When the (111) surface plane of Si (15.7 Å thick hydrogen-passivated film) is calculated with DFT-PBE, the EA is 3.83 eV.
When the (11-20) surface of wurtzite CdTe [P63mc] (11.5 Å film) is calculated with DFT-PBEsol, the specific surface energy is 0.24 J/m2.
We ran DFT (r2SCAN) on a (110) film of MnCoAl2 (about 8 Å thick, with Sn for the outermost Al) (remark: doubtful) and found that its E_vac − E_F is 4.27 eV.
When the (112̄0) surface plane of hR6-CaSi₂ (film thickness 3.8 Å) is calculated with PET-MAD-S 1.6 (machine-learned potential), the specific surface energy is 0.87 J/m2.
We ran SevenNet-l3i5 (machine-learned potential) on Mo2Pt4NiSi5 [Pm] and found that its heat of formation is -0.51 eV per atom.
We ran DFT-PBE on Sn substituting for Sb (next to 1 Ga and 3 In) in In2GaAsSb2 [P3m1] (1 in 8) (remark: doubtful: it includes the strain energy of another functional's geometry) and found that its substitution energy E_sub is 0.67 eV.
When the (010) surface plane of Ba₂PdO₃ [#71] (film thickness 4.1 Å) is calculated with r2SCAN+rVV10, the EA is 2.13 eV.
When CsRb5O2Br2 [I4/mmm] is calculated with DFT-PBE, the heat of formation is -1.30 eV per atom.
We ran DFT-PBEsol on the (112̄0) surface plane of In₂GaAs₃ [#156] (film thickness 8.4 Å) and found that its specific surface energy is 0.54 J/m2.
Experimentally, bulk As (orthorhombic, Cmce) has a band gap of 0.3 eV (approximate, electrical gap, conductivity vs temperature). We ran DFT (r2SCAN) on a two-dimensional (2D) nanosheet of orthorhombic As (layer count 2) and found that its calculated band gap is 0.16 eV.
We ran SevenNet-0 (machine-learned potential) on In₂Ga₄ScAlO₁₂ [#1] and found that its Hill shear modulus is 57.86 GPa, its isotropic Young's modulus in the Voigt–Reuss–Hill (VRH) scheme is 152.5 GPa, its maximum phonon frequency at Γ (simulation cell) is 686.5 cm-1, its mixing enthalpy with respect to Cm InGa₂AlO₆ and Cm InGa₂ScO₆ is 0.912 meV per atom, its Poisson's ratio (Hill) is 0.318 and its longitudinal wave velocity of the polycrystalline aggregate is 6.353 km/s.
We ran DFT-PBEsol on the (112̄0) surface plane of CuTiO₂ [#166] (film thickness 5.8 Å) and found that its specific surface energy is 1.22 J/m2.